Task: estimate the r2SCAN+rVV10 result for Ba3AsS [P21/m].
Answer: E$_f$ -1.60 eV atom⁻¹